Relaxed structures from a DFT study of the step O-H* + HfBr4 → O-HfBr3* + HBr on hydroxylated α-Al2O3(0001), with 15.3 bridging OH per nm²

They can include metastable forms, forms that only their symmetry keeps from distorting, and reference structures, such as a clean host or a free molecule. Many lattices were held, and may come from another functional. Learned potentials proposed many of the starting structures, and made any amorphous part.

A slab (49 Al, 3 Br, 20 H, 1 Hf and 84 O atoms), relaxed in r2SCAN+rVV10 with the first 35 atoms held:
157
Lattice="12.5758 0 0 -6.2879 10.891 0 0 0 20" pbc="T T F"
Al 0.001 0 4.75
Al 8.085 1.556 4.75
Al 3.594 3.112 4.75
Al -0.897 4.668 4.75
Al 7.187 6.224 4.75
Al 2.696 7.78 4.75
Al -1.796 9.335 4.75
O 11.002 0.59 4.887
O 1.299 1.069 4.887
O 3.871 1.453 4.887
O 6.511 2.146 4.887
O 9.383 2.625 4.887
O -0.621 3.009 4.887
O 2.019 3.702 4.887
O 4.892 4.181 4.887
O 7.464 4.565 4.887
O -2.472 5.258 4.887
O 0.401 5.737 4.887
O 2.972 6.121 4.887
O 5.612 6.814 4.887
O -4.091 7.293 4.887
O -1.519 7.677 4.887
O 1.121 8.369 4.887
O 3.994 8.848 4.887
O 6.565 9.233 4.887
O -3.37 9.925 4.887
O -0.498 10.404 4.887
O 2.074 10.789 4.887
Al 5.391 1.038 5.752
Al 0.899 2.594 5.752
Al 8.984 4.149 5.752
Al 4.492 5.705 5.752
Al 0.001 7.261 5.752
Al -4.491 8.817 5.752
Al 3.594 10.373 5.752
Al 2.695 0.516 6.029
Al 10.78 2.074 6.03
Al 6.291 3.63 6.03
Al 1.796 5.187 6.025
Al -2.695 6.744 6.029
Al 5.392 8.299 6.031
Al 0.899 9.857 6.029
O 4.278 0.069 7.029
O 6.789 0.562 7.028
O 9.6 0.933 7.027
O -0.214 1.621 7.03
O 2.297 2.115 7.024
O 5.111 2.491 7.027
O 7.871 3.179 7.032
O 10.382 3.667 7.027
O 0.615 4.044 7.029
O 3.377 4.733 7.031
O 5.888 5.223 7.029
O 8.701 5.598 7.029
O -1.117 6.292 7.025
O 1.398 6.785 7.027
O 4.205 7.152 7.028
O 6.972 7.844 7.026
O -3.093 8.338 7.024
O -0.284 8.714 7.029
O 2.476 9.404 7.029
O 4.991 9.893 7.026
O -4.773 10.265 7.024
Al 8.09 1.557 7.907
Al 3.601 3.105 7.885
Al -0.907 4.667 7.894
Al 7.19 6.223 7.901
Al 2.695 7.787 7.897
Al -1.803 9.339 7.904
Al -6.284 10.883 7.905
Al -0.014 7.283 8.348
Al 5.396 1.036 8.363
Al 0.893 2.573 8.352
Al 8.981 4.15 8.368
Al 4.5 5.709 8.353
Al -4.49 8.814 8.362
Al 3.596 10.378 8.361
O 8.365 0.13 9.209
O 11.191 0.478 9.214
O 1.118 0.951 9.204
O 3.868 1.676 9.202
O 6.696 2.041 9.221
O 9.206 2.524 9.222
O -0.605 3.232 9.22
O 2.206 3.594 9.201
O 4.69 4.081 9.231
O 7.459 4.788 9.218
O -2.279 5.137 9.219
O 0.203 5.641 9.185
O 2.96 6.336 9.21
O 5.802 6.704 9.199
O 8.305 7.181 9.212
O -1.526 7.901 9.208
O 1.306 8.252 9.225
O 3.809 8.735 9.2
O 6.566 9.452 9.21
O -3.18 9.81 9.211
O -0.675 10.296 9.213
Al 1.763 5.186 9.995
Al 2.701 0.501 10.15
Al -2.694 6.733 10.145
Al 5.398 8.294 10.147
Al 0.914 9.87 10.142
Al 10.791 2.068 10.154
Al 6.293 3.633 10.16
Al 3.58 3.103 10.442
Al 12.56 0.008 10.475
Al 8.072 1.589 10.48
Al -0.88 4.656 10.473
Al 7.16 6.244 10.466
Al 2.704 7.819 10.473
Al -1.795 9.34 10.472
O 9.61 1.111 11.32
O 2.423 2.016 11.29
O 5.096 2.679 11.322
O 6 5.13 11.33
O 8.69 5.77 11.337
O -1.277 6.22 11.275
O 4.225 7.312 11.267
O -2.94 8.222 11.348
O -0.241 8.873 11.321
O 5.128 9.776 11.334
O -4.764 10.437 11.321
O 6.939 0.456 11.352
H 4.817 0.594 11.416
O -0.412 1.532 11.368
H 0.359 2.122 11.421
O 7.654 3.105 11.38
O -1.992 3.549 11.384
H 8.39 3.739 11.435
O 0.68 4.349 11.387
O 3.161 4.69 11.394
H 3.952 5.281 11.415
O 1.565 6.691 11.422
H 0.662 7.086 11.401
O 6.768 7.764 11.364
H 7.512 8.389 11.394
O 2.282 9.334 11.356
H 3.042 9.94 11.405
O -2.215 10.861 11.364
H 7.299 0.188 12.202
H 9.78 1.337 12.235
H 2.574 1.867 12.231
H -1.602 3.26 12.215
H 6.256 4.923 12.233
H 8.759 6.064 12.247
H -1.354 6.207 12.237
H 4.343 7.346 12.224
H -0.108 9.129 12.236
H 5.414 9.499 12.208
H -4.604 10.676 12.236
H 5.26 2.833 12.253
H -2.661 8.064 12.252
Hf 1.66 5.052 12.943
Br 3.618 6.223 14.217
Br 1.796 2.898 14.312
Br -0.233 6.17 14.283

A slab (49 Al, 3 Br, 20 H, 1 Hf and 84 O atoms), relaxed in rev-vdW-DF2 with the first 35 atoms held:
157
Lattice="12.5758 0 0 -6.2879 10.891 0 0 0 20" pbc="T T F"
Al 0.001 0 4.75
Al 8.085 1.556 4.75
Al 3.594 3.112 4.75
Al -0.897 4.668 4.75
Al 7.187 6.224 4.75
Al 2.696 7.78 4.75
Al -1.796 9.335 4.75
O 11.002 0.59 4.887
O 1.299 1.069 4.887
O 3.871 1.453 4.887
O 6.511 2.146 4.887
O 9.383 2.625 4.887
O -0.621 3.009 4.887
O 2.019 3.702 4.887
O 4.892 4.181 4.887
O 7.464 4.565 4.887
O -2.472 5.258 4.887
O 0.401 5.737 4.887
O 2.972 6.121 4.887
O 5.612 6.814 4.887
O -4.091 7.293 4.887
O -1.519 7.677 4.887
O 1.121 8.369 4.887
O 3.994 8.848 4.887
O 6.565 9.233 4.887
O -3.37 9.925 4.887
O -0.498 10.404 4.887
O 2.074 10.789 4.887
Al 5.391 1.038 5.752
Al 0.899 2.594 5.752
Al 8.984 4.149 5.752
Al 4.492 5.705 5.752
Al 0.001 7.261 5.752
Al -4.491 8.817 5.752
Al 3.594 10.373 5.752
Al 1.796 5.187 6.048
Al 2.695 0.517 6.052
Al 10.78 2.073 6.052
Al 6.291 3.63 6.052
Al -2.695 6.744 6.051
Al 5.392 8.299 6.053
Al 0.899 9.857 6.052
O 9.602 0.935 7.049
O 2.297 2.113 7.047
O 5.113 2.492 7.05
O 10.382 3.665 7.049
O -1.119 6.293 7.047
O 1.398 6.782 7.049
O 4.207 7.154 7.049
O 6.97 7.845 7.049
O -3.092 8.336 7.046
O 4.992 9.891 7.048
O -4.771 10.267 7.047
O 4.275 0.07 7.051
O 6.79 0.559 7.05
O -0.216 1.621 7.052
O 7.868 3.179 7.054
O 0.617 4.045 7.051
O 3.375 4.734 7.053
O 5.889 5.221 7.051
O 8.703 5.599 7.051
O -0.283 8.716 7.05
O 2.474 9.405 7.05
Al 8.09 1.556 7.938
Al 3.6 3.106 7.917
Al -0.907 4.666 7.924
Al 7.19 6.223 7.932
Al 2.695 7.787 7.928
Al -1.802 9.339 7.934
Al -6.283 10.883 7.937
Al 5.395 1.036 8.396
Al 0.894 2.574 8.385
Al 8.98 4.15 8.4
Al 4.499 5.708 8.386
Al -0.014 7.282 8.38
Al -4.49 8.814 8.395
Al 3.597 10.377 8.393
O 1.121 0.95 9.249
O 3.866 1.675 9.247
O 2.205 3.597 9.246
O 0.203 5.64 9.229
O 5.802 6.706 9.243
O 3.812 8.735 9.244
O 8.364 0.129 9.252
O 11.19 0.479 9.259
O 6.695 2.042 9.265
O 9.208 2.523 9.266
O -0.607 3.23 9.263
O 4.692 4.081 9.275
O 7.457 4.786 9.262
O -2.281 5.138 9.263
O 2.96 6.336 9.252
O 8.308 7.18 9.257
O -1.526 7.899 9.253
O 1.306 8.255 9.267
O 6.565 9.45 9.255
O -3.18 9.811 9.255
O -0.672 10.295 9.257
Al 1.763 5.189 10.058
Al 2.702 0.501 10.205
Al 10.791 2.067 10.206
Al 6.292 3.631 10.214
Al -2.693 6.731 10.199
Al 5.398 8.294 10.202
Al 0.916 9.87 10.194
Al 12.559 0.008 10.537
Al 8.071 1.59 10.54
Al 3.576 3.107 10.503
Al -0.879 4.654 10.531
Al 7.159 6.244 10.525
Al 2.702 7.818 10.532
Al -1.795 9.34 10.531
O -1.266 6.228 11.343
O 4.226 7.293 11.332
O 6.927 0.457 11.422
O 9.614 1.096 11.388
O -0.402 1.542 11.438
O 2.405 2.02 11.357
O 5.097 2.661 11.389
O 5.986 5.131 11.401
O 8.692 5.753 11.407
O 6.774 7.77 11.435
O -2.953 8.223 11.416
O -0.236 8.857 11.388
O 2.289 9.341 11.425
O 5.114 9.777 11.406
O -4.761 10.421 11.39
O -2.209 10.867 11.435
H 4.832 0.608 11.486
H 0.385 2.132 11.475
O 7.659 3.113 11.45
O -2.005 3.55 11.453
H 8.403 3.756 11.504
O 0.682 4.335 11.462
O 3.17 4.703 11.466
H 3.969 5.308 11.477
O 1.547 6.692 11.482
H 0.632 7.092 11.456
H 7.528 8.403 11.462
H 3.061 9.951 11.473
H 7.304 0.18 12.274
H 9.781 1.341 12.31
H 2.571 1.876 12.308
H 5.258 2.836 12.328
H -1.597 3.253 12.285
H 6.265 4.914 12.306
H 8.755 6.065 12.323
H -1.358 6.19 12.315
H 4.328 7.357 12.302
H -2.66 8.062 12.327
H -0.102 9.134 12.309
H 5.419 9.491 12.283
H -4.598 10.675 12.311
Hf 1.659 5.056 13.026
Br 3.547 6.35 14.303
Br 1.936 2.912 14.408
Br -0.297 6.071 14.378

A slab (49 Al, 3 Br, 20 H, 1 Hf and 84 O atoms), relaxed in PBEsol with the first 35 atoms held:
157
Lattice="12.5758 0 0 -6.2879 10.891 0 0 0 20" pbc="T T F"
Al 0.001 0 4.75
Al 8.085 1.556 4.75
Al 3.594 3.112 4.75
Al -0.897 4.668 4.75
Al 7.187 6.224 4.75
Al 2.696 7.78 4.75
Al -1.796 9.335 4.75
O 11.002 0.59 4.887
O 1.299 1.069 4.887
O 3.871 1.453 4.887
O 6.511 2.146 4.887
O 9.383 2.625 4.887
O -0.621 3.009 4.887
O 2.019 3.702 4.887
O 4.892 4.181 4.887
O 7.464 4.565 4.887
O -2.472 5.258 4.887
O 0.401 5.737 4.887
O 2.972 6.121 4.887
O 5.612 6.814 4.887
O -4.091 7.293 4.887
O -1.519 7.677 4.887
O 1.121 8.369 4.887
O 3.994 8.848 4.887
O 6.565 9.233 4.887
O -3.37 9.925 4.887
O -0.498 10.404 4.887
O 2.074 10.789 4.887
Al 5.391 1.038 5.752
Al 0.899 2.594 5.752
Al 8.984 4.149 5.752
Al 4.492 5.705 5.752
Al 0.001 7.261 5.752
Al -4.491 8.817 5.752
Al 3.594 10.373 5.752
Al 2.695 0.516 6.043
Al 10.78 2.073 6.043
Al 6.291 3.63 6.043
Al 1.796 5.187 6.039
Al -2.695 6.744 6.042
Al 5.392 8.299 6.044
Al 0.899 9.857 6.042
O 4.276 0.072 7.041
O 6.788 0.56 7.039
O 9.603 0.934 7.038
O -0.215 1.621 7.042
O 2.296 2.113 7.037
O 5.112 2.491 7.04
O 7.869 3.18 7.044
O 10.381 3.666 7.038
O 0.618 4.044 7.04
O 3.376 4.736 7.042
O 5.887 5.221 7.041
O 8.704 5.598 7.041
O -1.118 6.293 7.037
O 1.397 6.783 7.038
O 4.208 7.153 7.039
O 6.971 7.845 7.039
O -3.093 8.336 7.036
O -0.283 8.714 7.04
O 2.475 9.406 7.04
O 4.991 9.891 7.038
O -4.771 10.265 7.037
Al 8.09 1.556 7.921
Al 3.6 3.107 7.902
Al -0.906 4.665 7.908
Al 7.19 6.222 7.917
Al 2.694 7.787 7.913
Al -1.803 9.339 7.919
Al -6.283 10.883 7.922
Al 5.393 1.037 8.38
Al 0.895 2.573 8.369
Al 8.98 4.15 8.383
Al 4.498 5.709 8.369
Al -0.015 7.282 8.363
Al -4.49 8.814 8.38
Al 3.597 10.376 8.377
O 8.366 0.132 9.229
O 11.191 0.477 9.238
O 1.119 0.949 9.23
O 3.863 1.678 9.228
O 6.695 2.041 9.244
O 9.207 2.523 9.244
O -0.605 3.231 9.24
O 2.206 3.599 9.225
O 7.457 4.788 9.239
O -2.28 5.137 9.245
O 0.2 5.639 9.208
O 2.958 6.339 9.23
O 5.801 6.704 9.225
O 8.307 7.179 9.237
O -1.525 7.899 9.234
O 1.306 8.255 9.245
O 3.81 8.734 9.224
O 6.564 9.45 9.234
O -3.179 9.809 9.236
O -0.674 10.295 9.234
O 4.689 4.081 9.254
Al 1.762 5.192 10.03
Al 2.702 0.5 10.185
Al 10.792 2.067 10.179
Al 6.29 3.632 10.186
Al -2.693 6.731 10.178
Al 5.396 8.291 10.18
Al 0.916 9.873 10.164
Al 12.557 0.004 10.51
Al 8.071 1.593 10.511
Al 3.574 3.108 10.478
Al -0.881 4.654 10.503
Al 7.159 6.245 10.498
Al 2.699 7.821 10.506
Al -1.794 9.341 10.502
O 2.401 2.021 11.327
O -1.267 6.225 11.32
O 4.221 7.289 11.305
O 6.936 0.453 11.395
H 4.827 0.615 11.446
O 9.614 1.098 11.358
O -0.4 1.54 11.406
H 0.399 2.12 11.42
O 5.096 2.659 11.354
O 7.657 3.116 11.417
O -1.995 3.542 11.424
O 0.683 4.338 11.429
O 3.17 4.711 11.435
O 5.991 5.127 11.372
H 3.966 5.325 11.438
O 8.69 5.752 11.377
O 1.541 6.694 11.449
H 0.623 7.096 11.416
O 6.773 7.772 11.404
O -2.947 8.219 11.39
H 7.528 8.41 11.418
O -0.234 8.859 11.356
O 2.288 9.346 11.392
O 5.115 9.772 11.376
H 3.066 9.955 11.428
O -4.761 10.417 11.358
O -2.211 10.867 11.402
H 8.398 3.767 11.458
H 7.362 0.147 12.215
H -1.547 3.225 12.229
H 5.441 9.462 12.238
H 9.777 1.377 12.27
H 2.543 1.916 12.29
H 5.257 2.84 12.291
H 6.311 4.879 12.255
H 8.756 6.089 12.283
H -1.337 6.165 12.297
H 4.296 7.342 12.282
H -2.612 8.038 12.282
H -0.096 9.169 12.264
H -4.59 10.685 12.274
Hf 1.661 5.067 12.975
Br 2.061 2.951 14.348
Br -0.328 5.97 14.331
Br 3.459 6.444 14.253
